Relaxed structures from a DFT study of the etch step (*N)2(*NH)Si(OCH3) + HCl(g) → (*N)2(*NH)SiCl + CH3OH(g) (HCl replacing OCH3) on β-Si3N4(0001) with 6.0 NH2 and 6.0 NH per nm²

They can include metastable forms, forms that only their symmetry keeps from distorting, and reference structures, such as a clean host or a free molecule. Many lattices were held, and may come from another functional. Learned potentials proposed many of the starting structures, and made any amorphous part.

A slab (1 C, 1 Cl, 47 H, 68 N, 1 O and 45 Si atoms), relaxed in r2SCAN+rVV10 with the first 60 atoms held:
163
Lattice="13.1581 0 0 -6.5791 11.3953 0 0 0 25" pbc="T T F"
H 10.907 0.976 6
H 6.859 1.361 6
H 1.971 1.461 6
H 4.328 4.775 6
H 0.28 5.159 6
H 8.55 5.26 6
H -2.251 8.573 6
H 6.859 8.958 6
H 1.971 9.058 6
H 4.546 1.866 6.36
H -0.657 2.727 6.36
H 9.269 3.005 6.359
H -2.033 5.664 6.36
H 5.922 6.525 6.36
H 2.689 6.803 6.359
H 4.546 9.463 6.36
H -0.657 10.323 6.36
H -3.89 10.602 6.359
N 8.772 0 7.197
Si 10.487 0.212 7.197
Si 7.731 1.379 7.197
Si 1.52 2.207 7.197
N -0.203 2.392 7.197
N 4.609 2.426 7.197
N 8.752 2.779 7.197
N 2.193 3.798 7.197
Si 3.908 4.011 7.197
Si 1.152 5.177 7.197
Si 8.099 6.006 7.197
N -1.97 6.225 7.197
N 6.376 6.191 7.197
N 2.173 6.577 7.197
N -4.386 7.597 7.197
Si -2.672 7.809 7.197
Si 7.731 8.975 7.197
Si 1.52 9.804 7.197
N -0.203 9.989 7.197
N 4.609 10.023 7.197
N -4.406 10.375 7.197
N 4.386 0 8.649
N 10.985 1.02 8.649
N 1.97 1.372 8.649
N 6.783 1.406 8.649
Si 5.059 1.591 8.649
Si -1.152 2.42 8.649
Si 9.251 3.586 8.649
N -2.193 3.799 8.649
N 4.406 4.818 8.649
N 0.203 5.205 8.649
N 8.549 5.171 8.649
Si -1.52 5.389 8.649
Si 5.427 6.218 8.649
Si 2.672 7.384 8.649
N 4.386 7.597 8.649
N -2.173 8.617 8.649
N 1.97 8.969 8.649
N 6.782 9.003 8.649
Si 5.059 9.188 8.649
Si -1.152 10.017 8.649
Si -3.908 11.183 8.649
N 8.772 -0.001 10.129
Si 10.492 0.199 10.101
Si 7.739 1.389 10.103
Si 1.507 2.211 10.095
N -0.218 2.388 10.097
N 4.614 2.414 10.096
N 8.759 2.792 10.094
N 2.191 3.8 10.129
Si 3.913 4.002 10.101
Si 1.158 5.193 10.102
Si 8.086 6.008 10.101
N -1.963 6.211 10.093
N 6.361 6.189 10.092
N 2.18 6.592 10.095
N -4.385 7.598 10.128
Si -2.664 7.797 10.102
Si 7.737 8.986 10.102
Si 1.505 9.805 10.102
N -0.219 9.99 10.094
N 4.618 10.01 10.093
N -4.402 10.393 10.093
N 4.388 0.002 11.648
N 10.987 1.002 11.555
N 1.961 1.379 11.561
N 6.796 1.416 11.557
Si 5.078 1.587 11.554
Si -1.173 2.407 11.551
Si 9.242 3.603 11.556
N 10.963 3.799 11.647
N 4.407 4.807 11.551
N 0.214 5.219 11.555
N 8.532 5.176 11.554
Si -1.507 5.388 11.557
Si 5.418 6.21 11.553
Si 2.668 7.403 11.556
N 4.386 7.598 11.644
N -2.167 8.6 11.554
N 1.951 8.974 11.555
N 6.793 9.009 11.551
Si 5.076 9.185 11.555
Si -1.163 10.004 11.556
Si -3.907 11.188 11.556
N -0.164 2.423 12.938
N 4.569 2.466 12.928
N 8.747 2.729 12.937
N 6.424 6.221 12.933
N -2.016 6.254 12.936
N 2.173 6.529 12.939
N -0.158 10.013 12.936
N 4.563 10.052 12.933
N -4.409 10.311 12.917
Si 10.474 0.226 13.021
Si 7.719 1.367 13.026
Si 1.518 2.256 12.968
Si 3.907 4.04 13.021
Si 1.138 5.176 13.02
Si 8.118 6.008 13.019
Si -2.683 7.829 13.021
Si 7.721 8.959 13.017
Si 1.537 9.807 13.02
N 8.768 0.002 13.18
N 2.197 3.809 13.159
N -4.387 7.596 13.178
H 9.502 2.688 13.624
H -0.505 3.095 13.628
H -2.436 5.623 13.621
H 2.93 6.475 13.624
H 6.085 6.899 13.618
H 4.163 9.418 13.626
H -0.512 10.673 13.629
H 4.418 1.859 13.725
H -3.732 10.358 13.674
N 10.915 1.13 14.425
N 6.738 1.29 14.448
N 4.334 4.948 14.418
N 0.148 5.075 14.426
N 8.682 5.177 14.423
N -2.236 8.716 14.434
N 6.722 8.889 14.425
N 2.098 8.976 14.424
H 5.321 5.15 14.516
H 11.899 1.298 14.59
H 8.368 4.226 14.561
H -0.524 5.812 14.589
H 1.797 8.021 14.565
H -1.251 8.891 14.578
H 6.087 9.665 14.564
H 6.156 2.066 14.735
Cl 1.945 1.284 14.808
H 7.225 0.911 15.25
H 10.45 0.836 15.273
H 3.983 4.56 15.286
H 0.633 4.81 15.273
H 8.617 5.713 15.278
H -2.677 8.382 15.282
H 7.238 8.697 15.274
H 2.075 9.508 15.283
H 3.643 2.308 15.868
O 4.455 2.517 16.355
H 4.811 0.493 16.74
C 4.667 1.446 17.266
H 5.57 1.676 17.833
H 3.833 1.341 17.97

A slab (1 C, 1 Cl, 47 H, 68 N, 1 O and 45 Si atoms), relaxed in r2SCAN+rVV10 with the first 60 atoms held:
163
Lattice="13.1581 0 0 -6.5791 11.3953 0 0 0 25" pbc="T T F"
H 10.907 0.976 6
H 6.859 1.361 6
H 1.971 1.461 6
H 4.328 4.775 6
H 0.28 5.159 6
H 8.55 5.26 6
H -2.251 8.573 6
H 6.859 8.958 6
H 1.971 9.058 6
H 4.546 1.866 6.36
H -0.657 2.727 6.36
H 9.269 3.005 6.359
H -2.033 5.664 6.36
H 5.922 6.525 6.36
H 2.689 6.803 6.359
H 4.546 9.463 6.36
H -0.657 10.323 6.36
H -3.89 10.602 6.359
N 8.772 0 7.197
Si 10.487 0.212 7.197
Si 7.731 1.379 7.197
Si 1.52 2.207 7.197
N -0.203 2.392 7.197
N 4.609 2.426 7.197
N 8.752 2.779 7.197
N 2.193 3.798 7.197
Si 3.908 4.011 7.197
Si 1.152 5.177 7.197
Si 8.099 6.006 7.197
N -1.97 6.225 7.197
N 6.376 6.191 7.197
N 2.173 6.577 7.197
N -4.386 7.597 7.197
Si -2.672 7.809 7.197
Si 7.731 8.975 7.197
Si 1.52 9.804 7.197
N -0.203 9.989 7.197
N 4.609 10.023 7.197
N -4.406 10.375 7.197
N 4.386 0 8.649
N 10.985 1.02 8.649
N 1.97 1.372 8.649
N 6.783 1.406 8.649
Si 5.059 1.591 8.649
Si -1.152 2.42 8.649
Si 9.251 3.586 8.649
N -2.193 3.799 8.649
N 4.406 4.818 8.649
N 0.203 5.205 8.649
N 8.549 5.171 8.649
Si -1.52 5.389 8.649
Si 5.427 6.218 8.649
Si 2.672 7.384 8.649
N 4.386 7.597 8.649
N -2.173 8.617 8.649
N 1.97 8.969 8.649
N 6.782 9.003 8.649
Si 5.059 9.188 8.649
Si -1.152 10.017 8.649
Si -3.908 11.183 8.649
N 8.772 0 10.13
Si 10.493 0.199 10.101
Si 7.738 1.389 10.101
Si 1.507 2.211 10.096
N -0.219 2.388 10.098
N 4.612 2.411 10.095
N 8.761 2.79 10.093
N 2.192 3.799 10.124
Si 3.913 4 10.099
Si 1.159 5.191 10.102
Si 8.087 6.008 10.1
N -1.961 6.211 10.095
N 6.362 6.192 10.091
N 2.182 6.591 10.095
N -4.385 7.598 10.129
Si -2.665 7.797 10.102
Si 7.737 8.987 10.101
Si 1.505 9.805 10.102
N -0.219 9.99 10.094
N 4.619 10.011 10.096
N -4.403 10.393 10.095
N 4.415 4.802 11.547
N 8.54 5.176 11.55
N 10.989 1.001 11.558
N 1.956 1.38 11.557
N 6.79 1.414 11.552
Si 5.071 1.584 11.553
Si -1.166 2.404 11.559
Si 9.247 3.601 11.554
N 0.216 5.216 11.555
Si -1.503 5.386 11.558
Si 5.42 6.208 11.553
Si 2.668 7.401 11.557
N 4.388 7.598 11.65
N -2.168 8.599 11.554
N 1.951 8.973 11.555
N 6.794 9.015 11.554
Si 5.076 9.186 11.559
Si -1.166 10.004 11.555
Si -3.916 11.193 11.56
N -2.19 3.796 11.653
N -2.197 11.394 11.65
N 4.556 2.457 12.931
N 8.742 2.727 12.932
N 6.431 6.213 12.928
N -2.005 6.254 12.941
N 2.171 6.533 12.941
N -0.164 10.011 12.938
N 4.563 10.056 12.944
N -4.419 10.324 12.937
Si 10.462 0.23 13.02
Si 7.716 1.364 13.015
Si 1.531 2.248 12.98
N -0.161 2.406 12.954
Si 3.906 4.04 13.017
Si 1.143 5.172 13.021
Si 8.124 6.004 13.015
Si -2.676 7.825 13.021
Si 7.724 8.948 13.016
Si 1.53 9.802 13.019
N 2.201 3.809 13.141
N -4.379 7.593 13.175
N 2.18 11.392 13.175
H 9.495 2.679 13.62
H -0.481 3.12 13.616
H -2.421 5.622 13.627
H 2.93 6.475 13.623
H 6.096 6.893 13.613
H 4.123 9.42 13.613
H -0.511 10.679 13.626
H 4.303 1.834 13.69
H -3.692 10.321 13.652
N 10.861 1.153 14.422
N 6.722 1.304 14.431
O 1.992 1.507 14.427
N 4.335 4.943 14.412
N 0.16 5.053 14.43
N 8.687 5.174 14.421
N -2.243 8.726 14.431
N 6.711 8.829 14.41
N 2.1 8.978 14.425
H 0.444 0.113 14.467
H 5.312 5.165 14.544
H 11.822 1.415 14.582
H 6.141 2.107 14.63
H 8.37 4.224 14.56
H -0.51 5.787 14.61
H 1.803 8.022 14.566
H -1.26 8.914 14.574
H 5.996 9.528 14.552
C 1.144 0.597 15.143
H 10.409 0.854 15.276
H 7.216 1.011 15.264
H 3.894 4.635 15.271
H 0.66 4.779 15.269
H 8.624 5.711 15.277
H -2.676 8.389 15.282
H 7.191 8.604 15.272
H 2.051 9.514 15.281
H 2.335 2.487 15.542
H -4.808 11.231 15.611
H 0.608 1.152 15.921
Cl 2.478 3.203 16.701

A slab (1 C, 1 Cl, 47 H, 68 N, 1 O and 45 Si atoms), relaxed in r2SCAN+rVV10 with the first 60 atoms held:
163
Lattice="13.1581 0 0 -6.5791 11.3953 0 0 0 25" pbc="T T F"
H 10.907 0.976 6
H 6.859 1.361 6
H 1.971 1.461 6
H 4.328 4.775 6
H 0.28 5.159 6
H 8.55 5.26 6
H -2.251 8.573 6
H 6.859 8.958 6
H 1.971 9.058 6
H 4.546 1.866 6.36
H -0.657 2.727 6.36
H 9.269 3.005 6.359
H -2.033 5.664 6.36
H 5.922 6.525 6.36
H 2.689 6.803 6.359
H 4.546 9.463 6.36
H -0.657 10.323 6.36
H -3.89 10.602 6.359
N 8.772 0 7.197
Si 10.487 0.212 7.197
Si 7.731 1.379 7.197
Si 1.52 2.207 7.197
N -0.203 2.392 7.197
N 4.609 2.426 7.197
N 8.752 2.779 7.197
N 2.193 3.798 7.197
Si 3.908 4.011 7.197
Si 1.152 5.177 7.197
Si 8.099 6.006 7.197
N -1.97 6.225 7.197
N 6.376 6.191 7.197
N 2.173 6.577 7.197
N -4.386 7.597 7.197
Si -2.672 7.809 7.197
Si 7.731 8.975 7.197
Si 1.52 9.804 7.197
N -0.203 9.989 7.197
N 4.609 10.023 7.197
N -4.406 10.375 7.197
N 4.386 0 8.649
N 10.985 1.02 8.649
N 1.97 1.372 8.649
N 6.783 1.406 8.649
Si 5.059 1.591 8.649
Si -1.152 2.42 8.649
Si 9.251 3.586 8.649
N -2.193 3.799 8.649
N 4.406 4.818 8.649
N 0.203 5.205 8.649
N 8.549 5.171 8.649
Si -1.52 5.389 8.649
Si 5.427 6.218 8.649
Si 2.672 7.384 8.649
N 4.386 7.597 8.649
N -2.173 8.617 8.649
N 1.97 8.969 8.649
N 6.782 9.003 8.649
Si 5.059 9.188 8.649
Si -1.152 10.017 8.649
Si -3.908 11.183 8.649
N 8.772 -0.001 10.129
Si 10.492 0.199 10.101
Si 7.739 1.389 10.103
Si 1.507 2.211 10.095
N -0.218 2.388 10.097
N 4.614 2.414 10.096
N 8.759 2.792 10.094
N 2.191 3.8 10.129
Si 3.913 4.002 10.101
Si 1.158 5.193 10.102
Si 8.086 6.008 10.101
N -1.962 6.211 10.093
N 6.361 6.189 10.092
N 2.18 6.592 10.095
N -4.385 7.598 10.128
Si -2.664 7.797 10.102
Si 7.737 8.986 10.101
Si 1.505 9.805 10.102
N -0.219 9.99 10.094
N 4.618 10.01 10.093
N -4.402 10.393 10.093
N 4.388 0.002 11.648
N 10.988 1.001 11.555
N 1.961 1.378 11.561
N 6.796 1.416 11.557
Si 5.078 1.587 11.554
Si -1.173 2.407 11.552
Si 9.242 3.603 11.556
N 10.963 3.799 11.646
N 4.407 4.807 11.551
N 0.214 5.219 11.555
N 8.532 5.176 11.554
Si -1.507 5.388 11.557
Si 5.418 6.21 11.553
Si 2.668 7.403 11.556
N 4.386 7.598 11.643
N -2.166 8.6 11.554
N 1.951 8.974 11.556
N 6.793 9.009 11.551
Si 5.076 9.185 11.555
Si -1.163 10.004 11.556
Si -3.907 11.188 11.556
N -0.164 2.424 12.938
N 4.569 2.466 12.928
N 8.748 2.728 12.937
N 6.424 6.222 12.933
N -2.016 6.254 12.936
N 2.173 6.529 12.939
N -0.158 10.014 12.936
N 4.562 10.051 12.933
N -4.409 10.311 12.917
Si 10.474 0.226 13.021
Si 7.72 1.367 13.026
Si 1.518 2.256 12.969
Si 3.908 4.04 13.021
Si 1.139 5.175 13.02
Si 8.118 6.008 13.018
Si -2.684 7.829 13.02
Si 7.721 8.958 13.017
Si 1.537 9.806 13.02
N 8.768 0.002 13.181
N 2.198 3.808 13.159
N -4.387 7.596 13.178
H 9.504 2.686 13.623
H -0.503 3.098 13.627
H -2.44 5.623 13.619
H 2.931 6.475 13.624
H 6.086 6.902 13.616
H 4.161 9.417 13.625
H -0.512 10.675 13.628
H 4.418 1.86 13.726
H -3.731 10.356 13.674
N 10.916 1.13 14.425
N 6.738 1.291 14.447
N 4.335 4.948 14.419
N 0.148 5.074 14.425
N 8.682 5.175 14.422
N -2.235 8.716 14.433
N 6.719 8.887 14.423
N 2.097 8.975 14.425
H 5.322 5.155 14.509
H 11.899 1.3 14.589
H 8.37 4.223 14.556
H -0.529 5.808 14.585
H 1.796 8.02 14.563
H -1.248 8.89 14.573
H 6.083 9.662 14.561
H 6.158 2.07 14.733
Cl 1.945 1.283 14.808
H 7.226 0.915 15.25
H 10.453 0.833 15.274
H 3.994 4.552 15.287
H 0.633 4.814 15.274
H 8.615 5.708 15.279
H -2.671 8.378 15.282
H 7.232 8.691 15.273
H 2.066 9.507 15.284
H 3.639 2.299 15.88
O 4.456 2.519 16.356
H 4.85 0.499 16.722
C 4.702 1.447 17.257
H 5.615 1.688 17.805
H 3.886 1.326 17.978

A slab (1 C, 1 Cl, 47 H, 68 N, 1 O and 45 Si atoms), relaxed in r2SCAN+rVV10 with the first 60 atoms held:
163
Lattice="13.1581 0 0 -6.5791 11.3953 0 0 0 25" pbc="T T F"
H 10.907 0.976 6
H 6.859 1.361 6
H 1.971 1.461 6
H 4.328 4.775 6
H 0.28 5.159 6
H 8.55 5.26 6
H -2.251 8.573 6
H 6.859 8.958 6
H 1.971 9.058 6
H 4.546 1.866 6.36
H -0.657 2.727 6.36
H 9.269 3.005 6.359
H -2.033 5.664 6.36
H 5.922 6.525 6.36
H 2.689 6.803 6.359
H 4.546 9.463 6.36
H -0.657 10.323 6.36
H -3.89 10.602 6.359
N 8.772 0 7.197
Si 10.487 0.212 7.197
Si 7.731 1.379 7.197
Si 1.52 2.207 7.197
N -0.203 2.392 7.197
N 4.609 2.426 7.197
N 8.752 2.779 7.197
N 2.193 3.798 7.197
Si 3.908 4.011 7.197
Si 1.152 5.177 7.197
Si 8.099 6.006 7.197
N -1.97 6.225 7.197
N 6.376 6.191 7.197
N 2.173 6.577 7.197
N -4.386 7.597 7.197
Si -2.672 7.809 7.197
Si 7.731 8.975 7.197
Si 1.52 9.804 7.197
N -0.203 9.989 7.197
N 4.609 10.023 7.197
N -4.406 10.375 7.197
N 4.386 0 8.649
N 10.985 1.02 8.649
N 1.97 1.372 8.649
N 6.783 1.406 8.649
Si 5.059 1.591 8.649
Si -1.152 2.42 8.649
Si 9.251 3.586 8.649
N -2.193 3.799 8.649
N 4.406 4.818 8.649
N 0.203 5.205 8.649
N 8.549 5.171 8.649
Si -1.52 5.389 8.649
Si 5.427 6.218 8.649
Si 2.672 7.384 8.649
N 4.386 7.597 8.649
N -2.173 8.617 8.649
N 1.97 8.969 8.649
N 6.782 9.003 8.649
Si 5.059 9.188 8.649
Si -1.152 10.017 8.649
Si -3.908 11.183 8.649
Si 10.495 0.199 10.102
Si 7.743 1.387 10.098
Si 1.507 2.209 10.099
N -0.219 2.385 10.098
N 4.614 2.416 10.094
N 8.76 2.792 10.094
N 2.19 3.798 10.129
Si 3.909 4.004 10.1
Si 1.157 5.191 10.103
Si 8.084 6.006 10.102
N -1.96 6.21 10.095
N 6.359 6.188 10.095
N 2.18 6.591 10.093
N -4.386 7.597 10.13
Si -2.665 7.795 10.101
Si 7.737 8.986 10.102
Si 1.507 9.804 10.101
N -0.219 9.989 10.094
N 4.618 10.01 10.094
N -4.401 10.392 10.094
N 2.196 11.393 10.128
Si 5.081 1.585 11.543
N 10.986 1.001 11.558
N 1.965 1.379 11.56
N 6.799 1.403 11.55
Si -1.166 2.404 11.559
Si 9.246 3.604 11.555
N 4.392 4.814 11.551
N 0.218 5.215 11.558
N 8.53 5.175 11.556
Si -1.501 5.387 11.56
Si 5.413 6.209 11.556
Si 2.666 7.398 11.555
N 4.384 7.599 11.648
N -2.171 8.601 11.553
N 1.949 8.971 11.555
N 6.792 9.013 11.553
Si 5.074 9.186 11.556
Si -1.164 10.002 11.553
Si -3.91 11.191 11.558
N 4.388 0 11.652
N -2.192 3.798 11.651
N -0.159 2.415 12.944
N 4.593 2.482 12.908
N 8.748 2.728 12.936
N 6.416 6.212 12.94
N -2.017 6.258 12.936
N 2.169 6.522 12.935
N -0.16 10.009 12.937
N 4.561 10.052 12.936
N -4.406 10.315 12.928
Si 10.474 0.227 13.025
Si 7.729 1.361 13.009
Si 1.527 2.222 12.996
Si 3.9 4.036 13.019
Si 1.14 5.161 13.03
Si 8.113 6.007 13.019
Si -2.69 7.827 13.015
Si 7.716 8.964 13.019
Si 1.536 9.799 13.019
N 2.198 3.792 13.177
N 8.765 7.598 13.18
N 2.185 11.389 13.179
H 9.513 2.667 13.612
H -0.502 3.098 13.622
H -2.428 5.625 13.623
H 2.911 6.505 13.633
H 6.082 6.899 13.618
H 4.17 9.416 13.631
H -3.68 10.277 13.641
H -0.527 10.649 13.638
H 4.649 1.926 13.748
N 10.878 1.141 14.424
N 6.737 1.34 14.444
O 1.769 1.378 14.43
N 4.338 4.898 14.439
N 0.153 5.086 14.424
N 8.683 5.179 14.423
N -2.248 8.731 14.426
N 6.715 8.887 14.426
N 2.089 8.969 14.427
H 3.64 0.477 14.608
H 11.841 1.369 14.622
H 8.406 4.217 14.554
H 5.298 5.161 14.602
H -0.54 5.794 14.607
H 1.761 8.026 14.585
H -1.259 8.877 14.577
H 6.09 9.669 14.575
H 6.348 2.236 14.715
H 7.233 0.947 15.236
C 2.944 1.096 15.179
H 10.399 0.871 15.273
H 0.493 4.627 15.257
H 3.821 4.708 15.285
H 8.628 5.707 15.284
H -2.697 8.399 15.272
H 7.231 8.679 15.272
H 2.09 9.513 15.28
H 0.855 1.872 15.539
H 3.442 2.023 15.492
H 2.639 0.546 16.072
Cl 0.209 2.307 16.66

A slab (1 C, 1 Cl, 47 H, 68 N, 1 O and 45 Si atoms), relaxed in r2SCAN+rVV10 with the first 60 atoms held:
163
Lattice="13.1581 0 0 -6.5791 11.3953 0 0 0 25" pbc="T T F"
H 10.907 0.976 6
H 6.859 1.361 6
H 1.971 1.461 6
H 4.328 4.775 6
H 0.28 5.159 6
H 8.55 5.26 6
H -2.251 8.573 6
H 6.859 8.958 6
H 1.971 9.058 6
H 4.546 1.866 6.36
H -0.657 2.727 6.36
H 9.269 3.005 6.359
H -2.033 5.664 6.36
H 5.922 6.525 6.36
H 2.689 6.803 6.359
H 4.546 9.463 6.36
H -0.657 10.323 6.36
H -3.89 10.602 6.359
N 8.772 0 7.197
Si 10.487 0.212 7.197
Si 7.731 1.379 7.197
Si 1.52 2.207 7.197
N -0.203 2.392 7.197
N 4.609 2.426 7.197
N 8.752 2.779 7.197
N 2.193 3.798 7.197
Si 3.908 4.011 7.197
Si 1.152 5.177 7.197
Si 8.099 6.006 7.197
N -1.97 6.225 7.197
N 6.376 6.191 7.197
N 2.173 6.577 7.197
N -4.386 7.597 7.197
Si -2.672 7.809 7.197
Si 7.731 8.975 7.197
Si 1.52 9.804 7.197
N -0.203 9.989 7.197
N 4.609 10.023 7.197
N -4.406 10.375 7.197
N 4.386 0 8.649
N 10.985 1.02 8.649
N 1.97 1.372 8.649
N 6.783 1.406 8.649
Si 5.059 1.591 8.649
Si -1.152 2.42 8.649
Si 9.251 3.586 8.649
N -2.193 3.799 8.649
N 4.406 4.818 8.649
N 0.203 5.205 8.649
N 8.549 5.171 8.649
Si -1.52 5.389 8.649
Si 5.427 6.218 8.649
Si 2.672 7.384 8.649
N 4.386 7.597 8.649
N -2.173 8.617 8.649
N 1.97 8.969 8.649
N 6.782 9.003 8.649
Si 5.059 9.188 8.649
Si -1.152 10.017 8.649
Si -3.908 11.183 8.649
N 8.774 0.002 10.139
Si 10.498 0.196 10.104
Si 7.743 1.39 10.086
Si 1.51 2.211 10.097
N -0.217 2.384 10.095
N 4.621 2.418 10.095
N 8.763 2.79 10.093
N 2.195 3.802 10.122
Si 3.915 4.003 10.102
Si 1.161 5.192 10.1
Si 8.083 6.008 10.099
N -1.96 6.213 10.09
N 6.357 6.184 10.095
N 2.18 6.596 10.097
N 8.772 7.594 10.115
Si -2.666 7.8 10.108
Si 7.737 8.98 10.101
Si 1.503 9.803 10.106
N -0.219 9.995 10.101
N 4.617 10.006 10.097
N -4.402 10.386 10.097
N 1.969 1.388 11.55
N 6.793 1.429 11.547
Si 5.06 1.582 11.549
Si 9.259 3.616 11.542
N 8.526 5.17 11.549
Si -1.498 5.388 11.547
N 6.794 8.994 11.55
N 4.381 0.005 11.621
N 10.994 0.995 11.564
Si -1.161 2.405 11.556
N -2.185 3.796 11.632
N 4.417 4.79 11.564
N 0.221 5.215 11.551
Si 5.42 6.202 11.562
Si 2.666 7.405 11.561
N 4.385 7.59 11.65
N -2.177 8.601 11.561
N 1.952 8.983 11.566
Si 5.082 9.174 11.556
Si -1.177 10.003 11.561
Si -3.915 11.194 11.559
Si 7.789 1.352 12.931
N -0.164 2.428 12.948
N 8.785 2.724 12.928
N -2.006 6.243 12.92
N 6.426 6.203 12.945
N 2.17 6.53 12.942
N 4.563 10.035 12.94
N -0.164 10.06 12.934
N -4.419 10.331 12.931
Si 10.495 0.211 13.028
Si 1.527 2.223 12.988
N 4.571 2.438 12.959
Si 3.893 4.021 13.027
Si 1.141 5.169 13.018
Si 8.129 6.018 13.014
Si -2.676 7.811 13.048
Si 7.73 8.967 13.019
Si 1.514 9.797 13.036
N -4.388 7.604 13.127
N 2.191 3.801 13.164
N 2.196 11.389 13.2
H 9.564 2.651 13.587
H -0.481 3.151 13.599
H -2.401 5.616 13.62
H 2.927 6.481 13.626
H 6.103 6.901 13.619
H 4.171 9.402 13.638
H 4.193 1.794 13.662
H -0.668 10.318 13.786
H -4.136 10.78 13.797
H 6.166 2.429 14.224
O 2.013 1.34 14.287
N 10.917 1.125 14.432
N 6.799 1.642 14.435
N 4.338 4.914 14.43
N 0.143 5.072 14.422
N 8.721 5.212 14.415
N 6.746 8.887 14.434
N 2.054 8.976 14.449
H 11.895 1.364 14.53
H 5.304 5.191 14.543
H 8.455 4.263 14.619
H -0.538 5.801 14.586
H 1.767 8.011 14.554
N -2.141 8.401 14.551
H 6.111 9.655 14.599
H -1.139 8.376 14.695
H 6.127 0.895 14.838
H -2.472 9.28 14.941
H 7.422 1.9 15.199
H 8.835 5.779 15.244
H 10.546 0.749 15.296
H 3.922 4.613 15.3
H 0.626 4.814 15.273
H 7.269 8.664 15.273
H 1.92 9.49 15.311
C 1.809 1.802 15.611
Cl -1.819 11.38 15.721
H 0.75 2.034 15.793
H 2.401 2.705 15.811
H 2.14 1.02 16.294

A slab (1 C, 46 H, 68 N, 1 O and 45 Si atoms), relaxed in r2SCAN+rVV10 with the first 60 atoms held:
161
Lattice="13.1581 0 0 -6.5791 11.3953 0 0 0 25" pbc="T T F"
H 10.907 0.976 6
H 6.859 1.361 6
H 1.971 1.461 6
H 4.328 4.775 6
H 0.28 5.159 6
H 8.55 5.26 6
H -2.251 8.573 6
H 6.859 8.958 6
H 1.971 9.058 6
H 4.546 1.866 6.36
H -0.657 2.727 6.36
H 9.269 3.005 6.359
H -2.033 5.664 6.36
H 5.922 6.525 6.36
H 2.689 6.803 6.359
H 4.546 9.463 6.36
H -0.657 10.323 6.36
H -3.89 10.602 6.359
N 8.772 0 7.197
Si 10.487 0.212 7.197
Si 7.731 1.379 7.197
Si 1.52 2.207 7.197
N -0.203 2.392 7.197
N 4.609 2.426 7.197
N 8.752 2.779 7.197
N 2.193 3.798 7.197
Si 3.908 4.011 7.197
Si 1.152 5.177 7.197
Si 8.099 6.006 7.197
N -1.97 6.225 7.197
N 6.376 6.191 7.197
N 2.173 6.577 7.197
N -4.386 7.597 7.197
Si -2.672 7.809 7.197
Si 7.731 8.975 7.197
Si 1.52 9.804 7.197
N -0.203 9.989 7.197
N 4.609 10.023 7.197
N -4.406 10.375 7.197
N 4.386 0 8.649
N 10.985 1.02 8.649
N 1.97 1.372 8.649
N 6.783 1.406 8.649
Si 5.059 1.591 8.649
Si -1.152 2.42 8.649
Si 9.251 3.586 8.649
N -2.193 3.799 8.649
N 4.406 4.818 8.649
N 0.203 5.205 8.649
N 8.549 5.171 8.649
Si -1.52 5.389 8.649
Si 5.427 6.218 8.649
Si 2.672 7.384 8.649
N 4.386 7.597 8.649
N -2.173 8.617 8.649
N 1.97 8.969 8.649
N 6.782 9.003 8.649
Si 5.059 9.188 8.649
Si -1.152 10.017 8.649
Si -3.908 11.183 8.649
N 8.773 0.003 10.133
Si 10.494 0.201 10.102
Si 7.74 1.393 10.102
Si 1.509 2.212 10.095
N -0.217 2.39 10.098
N 4.618 2.417 10.093
N 8.764 2.793 10.096
N 2.193 3.801 10.129
Si 3.914 4.002 10.101
Si 1.158 5.192 10.102
Si 8.085 6.006 10.1
N -1.96 6.214 10.093
N 6.359 6.186 10.093
N 2.18 6.592 10.095
N 8.772 7.594 10.116
Si -2.668 7.8 10.102
Si 7.735 8.979 10.099
Si 1.504 9.807 10.101
N -0.22 9.99 10.094
N 4.616 10.011 10.093
N -4.399 10.385 10.1
N 6.786 8.982 11.542
N 4.389 0.007 11.639
N 10.995 1.003 11.558
N 1.972 1.387 11.552
N 6.796 1.426 11.556
Si 5.077 1.589 11.55
Si -1.163 2.41 11.56
Si 9.247 3.606 11.558
N 4.409 4.803 11.556
N 0.215 5.219 11.556
N 8.533 5.176 11.552
Si -1.507 5.395 11.557
Si 5.419 6.208 11.556
Si 2.666 7.405 11.554
N 4.383 7.594 11.647
N -2.185 8.61 11.553
N 1.953 8.977 11.554
Si 5.074 9.18 11.552
Si -1.169 10.004 11.555
Si -3.907 11.193 11.558
N -2.189 3.802 11.653
N 4.554 2.458 12.932
N 8.753 2.73 12.939
N 6.423 6.208 12.939
N -2.005 6.268 12.935
N 2.169 6.537 12.941
N -0.156 10.025 12.931
N 4.564 10.048 12.934
N -4.443 10.343 12.935
Si 10.476 0.224 13.019
Si 7.727 1.367 13.017
Si 1.538 2.241 12.975
N -0.154 2.426 12.953
Si 3.897 4.036 13.019
Si 1.138 5.181 13.02
Si 8.123 6.017 13.013
Si -2.688 7.834 13.036
Si 7.715 8.965 13.011
Si 1.535 9.809 13.017
N -4.395 7.611 13.138
N 8.772 0.003 13.182
N 2.19 3.816 13.178
H 4.217 1.819 13.647
H 9.506 2.692 13.627
H -0.478 3.145 13.604
H -2.412 5.64 13.629
H 2.926 6.495 13.624
H 6.087 6.891 13.621
H 4.156 9.413 13.622
H -0.503 10.684 13.627
H -4.398 10.921 13.769
O 2.04 1.357 14.299
N 10.918 1.128 14.424
N 6.722 1.31 14.427
N 4.339 4.93 14.426
N 0.14 5.094 14.427
N 8.701 5.206 14.418
N 6.736 8.905 14.429
N 2.09 8.98 14.429
H 11.899 1.342 14.537
N -2.178 8.527 14.524
H -1.191 8.759 14.545
H 6.104 2.099 14.568
H 8.388 4.265 14.606
H 5.317 5.149 14.559
H -0.536 5.832 14.575
H 1.765 8.031 14.562
H 6.072 9.651 14.583
H -2.698 9.347 14.814
H 10.511 0.786 15.285
H 7.232 1.097 15.276
H 3.892 4.647 15.287
H 0.635 4.871 15.281
H 8.77 5.768 15.255
H 7.235 8.661 15.275
H 2.004 9.518 15.281
C 1.773 1.843 15.602
H 0.708 2.075 15.737
H 2.35 2.754 15.81
H 2.057 1.071 16.322
